| compound | symmetry | system | functional | cell volume per atom [Å³ per atom] |
|---|---|---|---|---|
| LiNbRhIn | F-43m | - | WC | 15.5 |
| Al$_2$NP | P3m1 | under an applied pressure of 7.5 GPa | DFT-r2SCAN | 14.1 |
| In$_2$Ga$_2$Sb$_3$As | P3m1 | +1.5% biaxial strain parallel to (0001) | DFT-HSE06 | 31.2 |
| Ta$_3$VSn$_4$ | Amm2 | - | PET-OMat-S (machine-learned potential) | 22.2 |